{"formula": "In2GaAs3", "sg": "No. 119", "xc": "GGA-PBE", "ΔH_f [eV atom⁻¹]": -0.3}
{"formula": "Al2Rh", "sg": "No. 123", "xc": "r²SCAN", "remark": "doubtful: it includes the strain energy of another functional's geometry", "ΔH_f [eV atom⁻¹]": -0.8}
{"formula": "Sn4SSe3", "sg": "No. 9", "xc": "r2SCAN+rVV10", "remark": "doubtful: the k-mesh, or the interpolation on it, may be too coarse", "ΔH_f [eV atom⁻¹]": -0.5}
{"formula": "PbCdSe2", "sg": "R-3m", "xc": "PET-OMAD-S (machine-learned potential)", "ΔH_f [eV atom⁻¹]": -0.5}
{"formula": "BiI", "sg": "No. 221", "experiment": "BiI (C2/m): formation enthalpy = -13.33 kcal/mol (298 K)", "xc": "SCAN", "remark": "doubtful: it includes the strain energy of another functional's geometry", "ΔH_f [eV atom⁻¹]": 0.3}
{"formula": "cristobalite-type BAsO4", "xc": "LDA", "ΔH_f [eV atom⁻¹]": -1.9}
{"formula": "TiPtSi", "sg": "No. 62", "xc": "GGA-PBEsol", "ΔH_f [eV atom⁻¹]": -1.1}
{"formula": "Ru4Ge3Si", "sg": "R3", "xc": "GGA-PBEsol", "ΔH_f [eV atom⁻¹]": -0.4}
{"formula": "HfO2", "sg": "No. 60", "experiment": "HfO2 (monoclinic, P21/c): formation enthalpy = -3.8457 eV/atom (298 K)", "xc": "revPBE", "ΔH_f [eV atom⁻¹]": -3.4}
{"formula": "Sr2AsH", "sg": "No. 123", "xc": "GGA-PBE", "ΔH_f [eV atom⁻¹]": -0.9}
{"formula": "Pb3Ge2Sn", "sg": "No. 156", "xc": "GGA-PBEsol", "ΔH_f [eV atom⁻¹]": 0.2}
{"formula": "Pb2ZrHfO6", "sg": "No. 225", "xc": "GGA-PBE", "remark": "doubtful: it includes the strain energy of another functional's geometry", "ΔH_f [eV atom⁻¹]": -2.5}
{"formula": "LaLuAl2O6", "sg": "No. 155", "xc": "LDA", "ΔH_f [eV atom⁻¹]": -3.8}
{"formula": "Pt5Ni3", "sg": "No. 35", "xc": "GGA-PBE", "ΔH_f [eV atom⁻¹]": 0.0}
{"formula": "Li2NaAs", "sg": "No. 225", "xc": "r2SCAN+D3(BJ)", "ΔH_f [eV atom⁻¹]": -0.8}
{"formula": "HfWO4", "sg": "Pc", "xc": "MS2", "remark": "doubtful: it includes the strain energy of another functional's geometry", "ΔH_f [eV atom⁻¹]": -2.5}
{"formula": "ScAlO3", "sg": "No. 8", "xc": "r²SCAN", "ΔH_f [eV atom⁻¹]": -3.4}
{"formula": "ScPb2TaO6", "sg": "No. 25", "xc": "LDA", "remark": "doubtful: it includes the strain energy of another functional's geometry", "ΔH_f [eV atom⁻¹]": -2.7}
{"formula": "Ti5VC6", "sg": "No. 12", "xc": "GGA-PBE", "ΔH_f [eV atom⁻¹]": -0.9}
{"formula": "ZnGeSi2N4", "sg": "I-4", "xc": "vdW-DF", "ΔH_f [eV atom⁻¹]": -0.5}
{"formula": "Zr2Ta3NbN6", "sg": "P-6m2", "xc": "r²SCAN", "ΔH_f [eV atom⁻¹]": -1.4}
{"formula": "PdNiGe2", "sg": "No. 26", "xc": "LDA", "ΔH_f [eV atom⁻¹]": -0.4}
{"formula": "InNbO2", "sg": "No. 166", "xc": "GGA-PBEsol", "ΔH_f [eV atom⁻¹]": -1.7}
{"formula": "Fe5Cu4Pt", "sg": "P4/mmm", "xc": "GGA-PBEsol", "ΔH_f [eV atom⁻¹]": 0.1}